Calculations on Bi2MgO4 in P4_2/mbc with r2SCAN+rVV10 yield a calculated least direct gap of 2.66 eV.